First-principles data

Crystal & Symmetry & Case & Method & Remark & Result \\
\hline
Ba$_4$Zr$_3$O$_{10}$ & I4/mmm, tetragonal & - & HSE06 on r2SCAN+rVV10 geometries & - & computed band-gap energy 4.72 eV \\
the aqueous reaction CH3C(O)OOH + SiH(OH)(CH3)(SiH3) → CH3COOH + Si(OH)2(CH3)(SiH3) & - & undissociated molecules at 1 mol/L in pure water, no explicit solvent & ωB97M-V/C-PCM//B3LYP-D4 & checked against only a few measurements & change in Gibbs energy on reaction at 25 °C -440.3 kJ/mol \\
beta-silicon nitride & P6$_3$/m, hexagonal & complex of an interstitial hydrogen atom and a carbon dopant on a silicon site, charge 0, spin 1/2, about Cs symmetry, nucleus: Si with 4 N at 1.73 Å, 4.87 Å from the atom with the most spin, mean of 2 alike & PBEsol on HSE06 geometries & this charge is never the stable one; the isotropic part lacks core polarization & ²⁹Si Fermi contact term -4.40 MHz; anisotropic part b of the silicon-29 hyperfine interaction (where A∥ = a + 2b) -0.31 MHz \\
O-deficient site (V_O) with added Cl close to the a-Al$_2$O$_3$/a-InGaZnO$_4$ interface & - & within non-crystalline Al$_2$O$_3$, 1.2 Å from interface no. 1 & HSE & one site in one model; includes a wider rearrangement of the stack; a lower structure may be missing; not checked against measurements & detachment energy of chlorine as a free atom when the Fermi level lies at the valence band edge of amorphous InGaZnO$_4$ -0.24 eV; dissociation energy for release of a free Cl atom, E$_F$ at midgap of a-InGaZnO$_4$ 1.07 eV; energy released on binding a free Cl atom, with the Fermi level at the conduction-band minimum of amorphous InGaZnO$_4$ 2.38 eV \\
4H-silicon carbide & P6$_3$mc, hexagonal & complex of a carbon vacancy and an aluminum dopant on a silicon site, 4H polytype, charge 0, spin 1/2, on the hexagonal site of C and the quasi-cubic site of Si, about Cs symmetry, nucleus: Si with 4 C at 1.88 Å, 3.01 Å from the atom with the most spin & DD-PBE0 on HSE06 geometries & the isotropic part lacks core polarization & ²⁹Si Fermi contact term -26.9 MHz; anisotropic part b of the silicon-29 hyperfine interaction (where A∥ = a + 2b) -2.61 MHz \\
amorphous InGaO_x (In/Ga = 2/1) & - & 12 O atoms (those within 4 Å of the defect) at an O vacancy (charge 0; the missing O was bonded to 2 In and 1 Ga; nearest metals In at 1.7 Å, In at 1.7 Å, Ga at 2.6 Å, Ga at 3.1 Å and Ga at 3.3 Å) & r²SCAN & not checked against measurements; a learned potential made the glass; it may ionize in a larger cell & average initial-state O 1s core-level binding energy shift relative to the same atoms in the defect-free structure -0.21 eV \\
N replacing O in the TiN(001)/m-ZrO$_2$(010)/TiN(001) stack with 5.5 additional O per square nanometre & - & in the m-ZrO$_2$ dielectric, 4.6 Å from the terminating plane of the electrode at interface 1, first shell of 3 Zr, density per area 9.2×10¹³ cm⁻² & HSE & one site in one model; not checked against measurements & defect formation energy at the electrode Fermi level, referenced to N$_2$ and O$_2$ molecules 3.92 eV \\
an isolated pair of neutral Sr and Y atoms & - & lowest electronic state found, relative to the separate atoms & scalar-relativistic Hartree-Fock & not checked against measurements & V(r = 2.2 Å) 4.436 eV; V(r = 2.4 Å) 2.540 eV; V(r = 2.6 Å) 1.379 eV; V(r = 2.8 Å) 0.618 eV; V(r = 3 Å) 0.145 eV \\
fluorosilicate glass (SiOF) with 7 atomic percent fluorine (model composition Si$_{36}$F$_8$O$_{68}$) & - & one triplet O2 molecule, most stable site in a single supercell, center 3.2 Å from the nearest unperturbed host atom, shortest guest–host distance d(O–F) = 3.14 Å, static & r2SCAN+rVV10 & the glass is a bond-switching model; the search can miss sites where the gas takes an electron or reacts & QTAIM charge of the molecule -0.01 e; fraction of the free-molecule spin retained on the molecule 1; intramolecular bond length 1.225 Å; largest single-atom displacement of the glass network 0.02 Å; E$_{strain}$ (glass) 0.00 eV \\
Se⁺ + H + 2e⁻ channel of gas-phase SeH electron ionization & - & - & r2SCAN-D4//ωB97X-D3(BJ) & not checked against measurements & thermochemical onset at 0 K 13.04 eV \\
bare Mo(110) & - & tricarbonyl(trimethylenemethane)ruthenium adsorbed on a full inhibitor layer of acetylacetone (enol) (bound by Hacac → C5H7O2* + ½ H2; 3.3 per nm²), less one molecule per cell,, 1.54 nm² cell & transition-state theory on optB88-vdW//r2SCAN+rVV10 & not checked against measurements; it binds more strongly between the inhibitors; rates may be too high at low temperature; with estimated vibrations & Arrhenius activation energy for molecular desorption (250 °C) 0.89 eV; log10 of the rate coefficient for molecular desorption in s⁻¹ at 150 °C 9.3; log10 of the rate coefficient for molecular desorption in s⁻¹ at 250 °C 11.4; log10 of the rate coefficient for molecular desorption in s⁻¹ at 350 °C 12.8 \\
two-atom system of uncharged V and Nb in free space & - & unrestricted formalism, lowest electronic state obtained & scalar-relativistic r2SCAN & - & expectation value of S² at a separation of 0.6 Å 0.00; expectation value of S² at a separation of 0.7 Å 0.00; expectation value of S² at a separation of 0.8 Å 0.01; expectation value of S² at a separation of 0.9 Å 0.00; expectation value of S² at a separation of 1 Å 0.00; expectation value of S² at a separation of 1.1 Å 0.00 \\
the gas-phase dissociation OH⁻ → O + H⁻ & - & - & ωB97M-V//ωB97X-D3(BJ) & not checked against measurements & fragmentation energy at 0 K 5.33 eV \\
otherwise H-covered Si(001)-2×1 & - & band of the Si-Cl stretch of Cl bonded to Si (mixed with the motion of the slab's own bonds; 2 modes per cell) at the reacting site after the step SiH2Cl2(g) → SiH2Cl* + Cl* (at the two atoms of one dimer (bare Si and bare Si)), 2.4 nm² cell & rev-vdW-DF2 & not checked against measurements; the product may have lower forms & out-of-plane IR intensity per cell 32 km/mol \\
the second transition state in the aqueous oxidation of the Si-H bond of Si(SiH3)2(OH)-H (a cluster model of silicon) by peracetic acid & - & 3 further explicit waters, etchant at 1 mol/L, multistep oxidation; at this point: 2 H transfers & ωB97M-V/SMD//B3LYP-D4 & - & Wiberg bond index of the Si–H bond to the leaving group 0.90; intrinsic atomic orbital (IAO) charge on the Si center 0.70 e; intrinsic atomic orbital (IAO) charge of the departing hydrogen -0.17 e \\
Nb$_2$Se & C2/m, monoclinic & structure optimized with r2SCAN, axes chosen so that a > c > b & PBEsol + Boltzmann transport with a constant relaxation time & the same calculation in r2SCAN missed its lab check on Hall coefficients for a constant mean free path & ordinary R$_H$ at 295 K (low-field limit, directional average, negative if electron-like) -6.24 ×10⁻¹⁰ m³/C \\
bare Ru(0001) surface & - & reaction [C4H9S]* + Hf(OtBu)4 → OtBu* + [C4H9S]Hf(OtBu)3 (Hf(OtBu)4 = tetrakis(tert-butoxo)hafnium) at a full inhibitor layer of butanethiol (bound by BuSH → C4H9S* + ½ H2; 5.7 per nm²), 1.57 nm² surface unit cell & optB88-vdW//r2SCAN+rVV10 & not checked against measurements; a surface atom is drawn up, over an unknown barrier; an inhibitor lifts off the surface, over an unknown barrier; from a constrained structure, not a true saddle & ΔE‡ relative to the separated reactants 6.84 eV; energy barrier with respect to the adsorbed state 7.92 eV \\
free-standing wurtzite (P6_3mc) AlN(0001) slab with 6 cation layers & - & (2×2) surface cell of 33 Å², Cl⁻ added to the positive face and H⁺ to the negative face, 3 of each & r2SCAN+rVV10 & not checked against measurements; sensitive to the arrangement of H; the k-mesh can miss a band edge & electron affinity from the bulk CBM at the positive polar surface 3.79 eV; E$_{ea}$ relative to the bulk conduction-band edge (negatively polarised face) -0.64 eV \\
amorphous phase of In-Ga-Zn-O with 2:1:2 cation stoichiometry & - & O atom (bonded to 1 Ga and 2 Zn at 1.82 to 1.95 Å), pristine, quenched model 2 & HSE06 on r2SCAN geometries & such values missed their lab check; a learned potential made the glass & C_Q(¹⁷O) 5.04 MHz \\
Hf$_{0.5}$Zr$_{0.5}$O$_2$ in the monoclinic P21/c structure, Ca content 3.12% of cation sites, oxygen-vacancy content 1.56% compensating and 3.12% uncompensated, per oxygen site & - & 0 GPa, Zr$_{16}$Hf$_{15}$CaO$_{61}$ quasirandom supercell, single configuration & r2SCAN+rVV10 & - & mean Born dynamical charge of Ca 2.81 e; mean Born dynamical charge of Hf 5.20 e; mean Born dynamical charge of Zr 4.96 e; mean Born dynamical charge of O -2.63 e \\
amorphous In-Ga oxide (In:Ga = 3:1) & - & In atom (bonded to 6 O; 3.25 Å from the defect) at interstitial H (charge +1; as a hydroxyl; nearest metals In at 2.5 Å, In at 2.6 Å, In at 2.8 Å, In at 2.9 Å and In at 2.9 Å) & LAK on r2SCAN geometries & such values missed their lab check, which had only other elements; a learned potential made the glass & ¹¹⁵In quadrupolar coupling constant C_Q 176 MHz \\
bare Ir(111) & - & surface Ir atom (bonded to 9 Ir, and to Cl of the adsorbate; 0.1 Å above the adsorbate-free surface's top heavy atom; one of 3 alike) beside intact adsorbed SiCl4, coverage 0.98 per nm² & r2SCAN ΔSCF on r2SCAN+rVV10 geometries & its lab check passed, but had no case like this; at best metastable, as a reacted form is lower & binding energy of the Ir 4f7/2 photoemission line (zero at the Fermi level, calibrated using one measured line) 60.61 eV; ΔBE(Ir 4f7/2) vs. the substrate peak -0.20 eV; initial-state contribution to the substrate-referenced iridium 4f7/2 binding-energy shift -0.27 eV; final-state contribution to the Ir 4f7/2 core-level shift relative to the substrate peak 0.07 eV \\
Re on Mo's site beside an adatom of H in free-standing monolayer 2H-MoSe2 & - & - & rev-vdW-DF2 & the same atoms are lower as another defect; such values missed their lab check & (0/-) defect level above the top of the valence band 1.97 eV; (0/-) defect level below the bottom of the conduction band -0.47 eV; defect level ε(0/-1) with respect to the vacuum level -3.57 eV \\
Si$_{0.5}$Ge$_{0.5}$(100)-(2×1), with one F on each dimer atom & - & etch step F(g) → F (on the site's own Si), with the surface's Ge-Si (the named bond) parted (the first reaction of F• near the Si-Ge dimer bond of (*Ge)2(*GeF)SiF), 1.22 nm² cell, Si site starting with one 1.59 Å bond to F and 2.38, 2.39 and 2.46 Å bonds to Ge & rev-vdW-DF2//r2SCAN+rVV10 & r2SCAN+rVV10 missed its lab check on barriers; a barrierless path may exist; a lower path may exist; another bond may react more easily; its electronic state is in doubt; one random arrangement of the alloy; semilocal DFT tends to lower or remove radicals' barriers; the etchant has already bound at the start; the saddle covers only part of the step; the saddle may be that of another motion & reverse barrier 1.53 eV \\